Computed values

## Al3In4As4Sb3 [Imm2], neutral indium-site vacancy (V(In)) (site 3 of 4), 28-atom cell, from the pure elements
SevenNet-l3i5 (machine-learned potential) results
formation energy E_f: 1.97 eV